When AsSe2 (space group C2, monoclinic) is calculated with r2SCAN+rVV10, the r2SCAN Boltzmann-transport lattice thermal conductivity κl along the best-conducting direction at 300 K is 1.45 W m-1 K-1.

We ran DFT (r2SCAN) on HoFe2B2 (space group I4/mmm) and found that its modulus of rigidity (G) is 96 GPa and its Young's modulus (Y) is 236 GPa.

When HfTi4Se10 (space group C2/m) is calculated with r2SCAN+D4, the spectral width of the hyperbolic region is 0.00 eV, the C* is 18, the L* is 67, the a* is 12, the b* value is 13 and the solar absorptance αs (flat surface) is 59 %.

When ScTi3N4 (space group R-3m) is calculated with DFT (r2SCAN), the direction-averaged CLTE at 300 K (full QHA with r2SCAN) is 7.6 ×10⁻⁶ K⁻¹ and the fraction of the positive contribution to thermal expansion canceled by modes with negative Grüneisen parameters at 300 K (r2SCAN) is 0.00 %.

We ran DFT (r2SCAN) on the (11-22) face of Cu2HfGa (space group P63/mmc, hexagonal) and found that its work function Φ is 3.91 eV.

When KPb4S5 (space group I4/m, tetragonal) is calculated with r2SCAN+rVV10, the a-axis plasma frequency is 1.83 eV, the Drude plasma frequency for E ∥ b is 1.83 eV, the unscreened plasma frequency along c is 3.19 eV and the maximum directional plasma frequency ωp,max is 3.19 eV.

When CoC6N6H3 (space group P-31m) is calculated with DFT (r2SCAN), the electronic part of the relative permittivity at the r²SCAN level is 2.94.

When Y3GaS6 (space group R3, rhombohedral) is calculated with DFT (r2SCAN), the κph,a (300 K, r2SCAN BTE) is 1.37 W m-1 K-1, the BTE-calculated b-direction phonon thermal conductivity κph at 300 K in r2SCAN is 1.37 W m-1 K-1, the κL along c at 300 K (r2SCAN-BTE) is 1.44 W m-1 K-1, the mean free path above which phonons carry half of the heat at 300 K (Boltzmann transport, r²SCAN) is 16.9 nm, the lattice contribution to the thermal conductivity at 300 K (directional average, single isotope per element, r2SCAN + BTE) is 1.40 W m-1 K-1 and the four-phonon contribution to the total scattering rate of heat-carrying phonons at 300 K (BTE, r2SCAN) is 13.0 %.

When Sr4SnN4 (space group P-1, triclinic) is calculated with r2SCAN+rVV10, the modulus of rigidity (G) is 34 GPa and the Young's modulus (Y) is 88 GPa.

We ran Boltzmann equation in r2SCAN on AgZnGaS3 (space group Cm, monoclinic) and found that its off-diagonal share of the lattice thermal conductivity at 300 K from r2SCAN Boltzmann transport is 2.78 %, its r2SCAN anisotropy ratio (max/min) of the lattice thermal conductivity κL at 300 K is 1.43, its lowest directional κL at 300 K (r2SCAN) is 2.60 W m-1 K-1, its mean fractional phonon linewidth ⟨Γ/ω⟩ at T = 300 K from r²SCAN is 2.8 % and its average lattice thermal conductivity at 300 K from the Boltzmann transport equation with r2SCAN is 3.15 W m-1 K-1.

When the (102) face of NdZnAsO (space group P4/nmm, tetragonal) is calculated with DFT (r2SCAN), the specific surface energy is 0.73 J m⁻².

When FeCo3 (space group Pm-3m, cubic) is calculated with DFT (r2SCAN), the fraction of the positive contribution to thermal expansion canceled by modes with negative Grüneisen parameters at 300 K (r2SCAN) is 0.00 % and the direction-averaged CLTE at 300 K (full QHA with r2SCAN) is 11.7 ×10⁻⁶ K⁻¹.